rev-vdW-DF2 run on bond scission of adsorbed CH2CCCH2CHC that gives CH2CCCHCHC* and H* on iridium (211) finished: transition-state C–H bond length for the bond being broken = 1.51 Å, ν‡ (magnitude of the imaginary frequency, fixed slab) = 924 cm⁻¹, net Bader charge of the adsorbate at the transition state = -0.53 e, E_ZPE(TS) − E_ZPE(IS) = -0.20 eV
rev-vdW-DF2 run on the reaction CH3OH* → CH2OH* + H* on Ru(10-15) precovered with 1.8 PhEt per nm², 1.69 nm² cell, PhEt: ethylbenzene finished: transition-state C–H bond length for the bond being broken = 1.46 Å, ν‡ (magnitude of the imaginary frequency, fixed slab) = 923 cm⁻¹, net Bader charge of the adsorbate at the transition state = -0.19 e, E_ZPE(TS) − E_ZPE(IS) = -0.17 eV
rev-vdW-DF2 run on reaction C2H6* → C2H5* + H* on Si-terminated ZrSi2(021) (axes c < a < b) (remark: the barrier may be too low, as DFT didn't follow the whole path) finished: transition-state C–H bond length for the bond being broken = 1.75 Å, ν‡ (magnitude of the imaginary frequency, fixed slab) = 303 cm⁻¹, net Bader charge of the adsorbate at the transition state = -0.79 e, E_ZPE(TS) − E_ZPE(IS) = -0.14 eV
rev-vdW-DF2 run on elementary step CH3N(C)CH2CH2NCH3* → CH3N(C)CH2CH2NCH2* + H* at the Al/Ni-terminated (110) surface of NiAl finished: transition-state C–H bond length for the bond being broken = 1.57 Å, ν‡ (magnitude of the imaginary frequency, fixed slab) = 1011 cm⁻¹, net Bader charge of the adsorbate at the transition state = -1.65 e, E_ZPE(TS) − E_ZPE(IS) = -0.15 eV
rev-vdW-DF2 run on elementary step CH2C* → CHC* + H* on CO-covered Rh(111) with 6.0 preadsorbed CO per nm², 1.01 nm² cell finished: transition-state C–H bond length for the bond being broken = 1.64 Å, ν‡ (magnitude of the imaginary frequency, fixed slab) = 838 cm⁻¹, net Bader charge of the adsorbate at the transition state = -0.28 e, E_ZPE(TS) − E_ZPE(IS) = -0.17 eV
rev-vdW-DF2 run on CH3NHC* → CH2NHC* + H* step on the Ni-terminated δ-Ni2Si(100) slab (axes b < a < c) finished: transition-state C–H bond length for the bond being broken = 1.63 Å, ν‡ (magnitude of the imaginary frequency, fixed slab) = 840 cm⁻¹, net Bader charge of the adsorbate at the transition state = -0.43 e, E_ZPE(TS) − E_ZPE(IS) = -0.18 eV
rev-vdW-DF2 run on bond scission of adsorbed CH3CHC(O)CHCHCCH that gives CH2CHC(O)CHCHCCH* and H* on molybdenum (110) finished: transition-state C–H bond length for the bond being broken = 1.50 Å, ν‡ (magnitude of the imaginary frequency, fixed slab) = 978 cm⁻¹, net Bader charge of the adsorbate at the transition state = -2.39 e, E_ZPE(TS) − E_ZPE(IS) = -0.10 eV
rev-vdW-DF2 run on cyclo[C(CH2CH3)CH2CH2CH2CH2](a) → cyclo[C(CH2CH3)CH2CH2CH2CH](a) + H(a) step on a CoSi2(111) slab with Si termination finished: transition-state C–H bond length for the bond being broken = 1.64 Å, ν‡ (magnitude of the imaginary frequency, fixed slab) = 403 cm⁻¹, net Bader charge of the adsorbate at the transition state = -0.32 e, E_ZPE(TS) − E_ZPE(IS) = -0.20 eV